Simulation summary

| crystal | space group | theory | remark | result |
|---|---|---|---|---|
| SrCuAu | P63/mmc, #194 | DFT-r2SCAN | - | ρ 8.12 g cm⁻³; atomisation energy per atom 3.52 eV/atom; DOS at EF 0.348 per eV per atom |
| Ti2AlC | R-3m, #166 | DFT-r2SCAN | - | maximum local moment m_max 0.38 Bohr magnetons; saturation magnetisation μ_0M_s 0.00 T; absolute spin polarisation at the Fermi level 0.00 %; energy gain of the FM state over the most stable alternative spin configuration -6 meV per magnetic atom |
| AlSiCN | P3m1, #156 | r2SCAN+rVV10 | - | total magnetic moment per atom 0.0 μ_B/atom |
| La5Ge4 | Pnma, #62 | DFT-r2SCAN | - | ρ 6.27 g cm⁻³; signed distance to the hull of all other phases (positive above) 13 meV atom⁻¹; atomisation energy per atom 4.86 eV/atom; DOS at EF 0.29 per eV per atom |
| (01-12) BiInF6 surface | R-3, #148 | r2SCAN+rVV10 | - | VBM depth below vacuum (semi-local functional) 7.80 eV; CBM depth below vacuum (semi-local functional) 3.02 eV |
| ordered Cu2Se0.375S0.625 | P1, #1 | DFT-HSE06 | - | calculated min. direct gap 1.05 eV |
| AgPaO3 | R-3c | DFT-r2SCAN | - | G-modulus 44 GPa; modulus of elasticity in tension 121 GPa |
| LiDyOF2 | Cmcm | DFT-r2SCAN | 4f moments left out | total magnetic moment per atom 0.0 μ_B/atom |
| TlGa19As20 | I-4, #82 | r2SCANh | - | ρ 5.49 g cm⁻³; signed distance to the hull of all other phases (positive above) 9 meV atom⁻¹ |
| BiV3O9 | C2221, #20 | DFT-r2SCAN | - | total magnetic moment per atom 0.0 μ_B/atom |
| Cs4Li3MgAsTe3 | C2/m, #12 | HSE06+D3 | - | atomic volume 31 A^3/atom |
| MgHf4O9 | I-4, #82 | DFT-r2SCAN | - | atomic volume 11 A^3/atom |
| Mg2CdS3 | I4/mmm, #139 | DFT-r2SCAN | - | ΔEf -1.3 eV/atom |
| AgAu6Sc7O14 | R-3, #148 | DFT-HSE06 | - | calculated E_gap with SO coupling 2.90 eV |
| K7Ti4ON7 | Pmc21 | r2SCANh | - | ΔEf -1.1 eV/atom |
| NaCaSb | P-62m | r2SCAN+rVV10 | - | ΔEf -1.0 eV/atom |
| RbZr4TaO2N4 | P-6m2, #187 | DFT-r2SCAN | - | total magnetic moment per atom 0.0 μ_B/atom |
| Sc2Ti8C9 | C2/m, #12 | DFT-r2SCAN | - | atomic volume 11 A^3/atom |
| Eu2CBi | Cc, #9 | r2SCAN+rVV10 | - | ΔEf -0.7 eV/atom |
| (01-1) LiMgMnIn13GaAs16 surface | P1, #1 | r2SCAN+rVV10 | - | E_surf 0.7 J/m² |
| MgCr2Pt9 | Cmmm, #65 | DFT-r2SCAN | - | ΔEf -0.4 eV/atom |
| FeAsO3 | R-3, #148 | r2SCAN+U | - | maximum local moment m_max 3.99 Bohr magnetons; saturation magnetisation μ_0M_s 0.00 T; energy gain of the FM state over the most stable alternative spin configuration -21 meV per magnetic atom |
| La2Cu3O6 | Cmmm, #65 | DFT-PBEsol | - | atomic volume 12 A^3/atom |
| NaAcOTe | P4/nmm, #129 | r2SCAN+rVV10 | - | atomic volume 25 A^3/atom |